Calculated properties

the Ba-Al-Sn compound Ba₅Al₅Sn in P6̄m2, no. 187 was studied in OFR2 (remark: doubtful), where its density of states within about 0.4 eV of the Fermi level equals 0.419 states/eV per atom. Within HISS, the (010) surface of calcium hafnium lead oxide Ca₂HfPbO₆ in P2₁/c, no. 14 (5.8 Å film) is found to have an electron affinity of 3.12 eV. A Ca substitutional on Gd (Ca_Gd) in gadolinium boride GdB₄ in P4/mbm, no. 127 (1 in 8) was studied in PBEsol, where its lattice constant a equals 7.093 Å, its lattice constant c equals 4.016 Å, its mean distance from the doped site to its 18 nearest neighbours equals 2.818 Å and its change in volume per atom equals 0.163 %. Within PBEsol, the strontium telluride SrTe₃ in P4̄2₁m, no. 113 is found to have an electron effective mass of 0.17 m_e. Within PBEsol, the (110) surface of Sc-Pd-Ag compound Sc₄PdAg₃ in P4/mmm, no. 123 (11.8 Å film) is found to have a surface energy of 1.29 J/m2. Within HSE06, P substituting for Si (site 7 of 7) in SiC in Cm (7.14% P) is found to have a density of states within about 0.4 eV of the Fermi level of 0.089 states/eV per atom. Within r2SCAN+SOC, the (110) surface of CdSnHg2Se4 in Pmn21 (11.4 Å film) (remark: doubtful: it includes the strain energy of another functional's geometry) is found to have a surface energy of 0.08 J/m2. Fe4Pt3Cu2 in C2/m was studied in PET-OMat-S (machine-learned potential), where its formation energy equals -0.11 eV/atom. Within r2SCAN, Sc2HfB6 in P6/mmm is found to have a density of states within about 0.2 eV of the Fermi level of 0.234 states/eV per atom. the Ta-Ru-Al compound Ta₄Ru₃Al in P4/mmm, no. 123 was studied in PET-OMAD-S (machine-learned potential), where its bulk modulus equals 213 GPa. The (010) surface of ordered PbS₀.₆Te₀.₄ in R3̄m, no. 166 (4.3 Å film) was studied in HSE06, where its ionization potential equals 4.96 eV. Within r2SCAN, C₂OSZr₈ in C2/m, no. 12 is found to have a volume of 17.8 Å³/atom. Sr3PtPd8 in C2/m was studied in HSE06, where its density of states within about 0.4 eV of the Fermi level equals 0.468 states/eV per atom. The (010) surface of bismuth gallium selenide BiGaSe₃ in P2₁/m, no. 11 (11.7 Å film) was studied in r2SCAN, where its ionization potential equals 5.72 eV. A P substitutional on As (P_As) (site 2 of 4) in indium gallium aluminum arsenide InGa₂Al₃As₆ in R3, no. 146 (1 in 24) was studied in r2SCAN, where its substitution energy equals -0.16 eV. Within PBEsol, a P substitutional on C (P_C) (next to 3 Nb and 3 W) in ordered Ta₁.₅Nb₁.₅WC₂ in P3m1, no. 156 (1 in 16) is found to have a density of states within about 0.4 eV of the Fermi level of 0.397 states/eV per atom. Within r2SCAN, the hafnium cobalt silicide Hf₃CoSi₃ in C2/m, no. 12 is found to have a formation energy of -0.84 eV/atom. Within r2SCAN, a neutral N vacancy (site 4 of 4) in Zr4VCN4 in P1 (30-atom cell) is found to have a density of states within about 0.4 eV of the Fermi level of 0.408 states/eV per atom. Within PBEsol, Ge substituting for In in NbMn4In in F-43m (1 in 4) is found to have a lattice constant a of 6.750 Å, a mean distance from the doped site to its 16 nearest neighbours of 2.800 Å and a change in volume per atom of -1.452 %. Within PBEsol, a neutral Zr-on-Al antisite defect (Zr_Al) in zirconium aluminum carbide Zr₂AlC in R3̄m, no. 166 (28-atom cell, from the pure elements) is found to have a formation energy of 1.03 eV. Within AM05, the (010) surface of ordered Mg₀.₅Zn₁.₅Rh in P2₁/m, no. 11 (4.0 Å film) (remark: doubtful) is found to have a density of states within about 0.2 eV of the Fermi level of 0.458 states/eV per atom. Within r2SCAN, Si substituting for P in KAu2PSe4 in I222 (1 in 4) is found to have a lattice constant a of 6.589 Å, a lattice constant b of 7.800 Å, a lattice constant c of 8.609 Å, a mean distance from the doped site to its 4 nearest neighbours of 2.295 Å and a change in volume per atom of -3.025 %. Within LDA, the (010) surface of scandium cobalt selenide Sc₇Co₂Se₂ in Imm2, no. 44 (20.7 Å film) is found to have a density of states within about 0.2 eV of the Fermi level of 0.965 states/eV per atom. Within SG4, a (001) film of PdAu2Cu2Zn2 (about 12 Å thick (on the ordered crystal's own axes)) is found to have a work function of 4.48 eV. the yttrium hafnium nitride YHf₅N₆ in C2/m, no. 12 was studied in PET-OMat-S (machine-learned potential), where its lowest optical phonon at the zone centre (negative if imaginary) equals 101.8 cm⁻¹. Within r2SCAN, Ti substituting for W in Nb3WMo4 in P4/mmm (1 in 4) (remark: doubtful) is found to have a substitution energy of -0.17 eV. The (001) surface of W-Pt compound WPt₈ in I4/mmm, no. 139 (3.9 Å film) was studied in HSE06 (remark: doubtful: it includes the strain energy of another functional's geometry), where its surface energy equals 2.11 J/m2. Within PBEsol, a Sn substitutional on Bi (Sn_Bi) in calcium bismuth arsenide Ca₂BiAs in P4/mmm, no. 123 (1 in 8) is found to have a density of states within about 0.4 eV of the Fermi level of 0.406 states/eV per atom. The (110) surface of tungsten manganese silicide WMn₂Si in Fm3̄m, no. 225 (10.1 Å film) was studied in HISS (remark: doubtful), where its work function equals 4.74 eV. Within rSCAN, CGeSi₄Sn₂ in Pm, no. 6 is found to have a formation energy of 0.36 eV/atom. rock-salt SSr was studied in PBEsol, where its formation energy equals -2.20 eV/atom. In experiments on it, the formation enthalpy is -108 kcal/mol (298 K). An isolated sheet of MoNbS₃Se in Cm, no. 8 (2 layers) was studied in r2SCAN+D3(BJ), where its density of states within about 0.2 eV of the Fermi level equals 0.342 states/eV per atom, its spin polarisation near the Fermi level equals 29.36 % and its largest spin moment on one atom equals 0.220 μB.